Task: estimate the DFT-PBEsol result for ZnBa2O3 (P-3m1) (remark: without LO-TO splitting).
Answer: highest Γ-point phonon frequency 428 cm^-1

Q: What does MACE-MPA-0+D3(BJ) (machine-learned potential) give for Ni2TiHfSi2 (R3m) (remark: without LO-TO splitting)?
A: The highest Γ-point phonon frequency is 359 cm^-1.

Task: estimate the r2SCAN+D3(BJ) result for C20H8Cl4N2 (P21/c) (at 1 gigapascals) (remark: without LO-TO splitting).
Answer: highest Γ-point phonon frequency 3235 cm^-1

Q: What does MACE-MPA-0 (machine-learned potential) give for ordered InTe0.5Se0.5 (Fmmm) (remark: without LO-TO splitting)?
A: The highest Γ-point phonon frequency is 206 cm^-1.

Q: What does PET-OMat-S (machine-learned potential) give for Zn4Ru2La3 (C2/m) (remark: without LO-TO splitting)?
A: The highest Γ-point phonon frequency is 190 cm^-1.

Task: estimate the DFT-PBEsol result for Al2Cr3TaC2 (P3m1) (remark: without LO-TO splitting).
Answer: highest Γ-point phonon frequency 707 cm^-1

Q: What does MACE-MPA-0 (machine-learned potential) give for Sn4InPd2Au (P-3m1) (remark: without LO-TO splitting)?
A: The highest Γ-point phonon frequency is 177 cm^-1.

Q: What does PET-OMAD-S (machine-learned potential) give for RhAgNa2Cl6 (Fm-3m) (remark: without LO-TO splitting)?
A: The highest Γ-point phonon frequency is 335 cm^-1.

Task: estimate the EAM (force field) result for PdW4 (Fmmm) (remark: without LO-TO splitting).
Answer: highest Γ-point phonon frequency 227 cm^-1

Q: What does DFT (r2SCAN) give for Sn2InCu8 (C2/m) (remark: without LO-TO splitting)?
A: The highest Γ-point phonon frequency is 197 cm^-1.

Q: What does PET-OMat-S (machine-learned potential) give for Ta3VRh2 (Fmm2) (remark: without LO-TO splitting)?
A: The highest Γ-point phonon frequency is 314 cm^-1.

Q: What does MACE-MPA-0 (machine-learned potential) give for Cs2UO2Br4 (C2/m) (remark: without LO-TO splitting)?
A: The highest Γ-point phonon frequency is 921 cm^-1.

Q: What does DFT-PBEsol give for Ni4La2P3 (I-4m2) (remark: without LO-TO splitting)?
A: The highest Γ-point phonon frequency is 395 cm^-1.

Task: estimate the PET-OMat-S (machine-learned potential) result for CdCN2 (P63/mmc) (remark: without LO-TO splitting).
Answer: highest Γ-point phonon frequency 2233 cm^-1

Q: What does DFT-PBEsol give for Cs2PoI6 (Fm-3m) (under biaxial strain of +4.5% in the (110) plane) (remark: without LO-TO splitting)?
A: The highest Γ-point phonon frequency is 141 cm^-1.

Task: estimate the r2SCAN+D3(BJ) result for C13H16Ru (P-1) (at 2 gigapascals) (remark: without LO-TO splitting).
Answer: highest Γ-point phonon frequency 3227 cm^-1

Q: What does SevenNet-l3i5 (machine-learned potential) give for Sc2Sr3O5Te (P4/mmm) (remark: without LO-TO splitting)?
A: The highest Γ-point phonon frequency is 682 cm^-1.

Task: estimate the PET-MAD-S 1.6 (machine-learned potential) result for CdSb2 (P-3m1) (remark: without LO-TO splitting).
Answer: highest Γ-point phonon frequency 144 cm^-1

Q: What does MACE-MPA-0 (machine-learned potential) give for Y3C2 (R-3m) (remark: without LO-TO splitting)?
A: The highest Γ-point phonon frequency is 440 cm^-1.

Q: What does BEEF-vdW give for Au2U (P6/mmm) (remark: not the ground state; doubtful; without LO-TO splitting)?
A: The highest Γ-point phonon frequency is 125 cm^-1.

Q: What does DFT-PBEsol give for NiPt2Fe3Mn2 (Pmm2) (remark: not the ground state; doubtful: it relaxed to a cell whose proportions differ from the given one's by over 8%; without LO-TO splitting)?
A: The highest Γ-point phonon frequency is 304 cm^-1.

Q: What does PBEsol+D3 give for SrAuTeF (P4/nmm) (remark: without LO-TO splitting)?
A: The highest Γ-point phonon frequency is 255 cm^-1.

Task: estimate the MACE-MPA-0 (machine-learned potential) result for Nb3Hf2Ta3C8 (P2/m) (remark: without LO-TO splitting).
Answer: highest Γ-point phonon frequency 703 cm^-1

Task: estimate the SevenNet-0 (machine-learned potential) result for HfZrSr2O6 (C2/m) (remark: without LO-TO splitting).
Answer: highest Γ-point phonon frequency 774 cm^-1

Task: estimate the MACE-MPA-0 (machine-learned potential) result for ScFeBi2O6 (P4/mmm) (remark: without LO-TO splitting).
Answer: highest Γ-point phonon frequency 660 cm^-1

Task: estimate the DFT-PBEsol result for NiPd5Fe6 (Immm) (remark: without LO-TO splitting).
Answer: highest Γ-point phonon frequency 259 cm^-1

Q: What does GFN1-xTB (tight binding) give for GaB5N4P2 (P-6m2) (remark: without LO-TO splitting)?
A: The highest Γ-point phonon frequency is 1239 cm^-1.

Q: What does DFT-PBEsol give for SnSr3S4 (Pm-3m) (remark: without LO-TO splitting)?
A: The highest Γ-point phonon frequency is 225 cm^-1.

Q: What does DFT-PBEsol give for CoSc2Mg2 (I4/mmm) (remark: without LO-TO splitting)?
A: The highest Γ-point phonon frequency is 272 cm^-1.

Q: What does SevenNet-0 (machine-learned potential) give for Hg2Cd3SeTe4 (R3m) (remark: without LO-TO splitting)?
A: The highest Γ-point phonon frequency is 146 cm^-1.

Task: estimate the DFT-PBEsol result for Na2Ge2Se5 (P21/c) (remark: without LO-TO splitting).
Answer: highest Γ-point phonon frequency 310 cm^-1

Task: estimate the MACE-MPA-0 (machine-learned potential) result for Au3AgPt2Cr2 (Fmmm) (remark: without LO-TO splitting).
Answer: highest Γ-point phonon frequency 209 cm^-1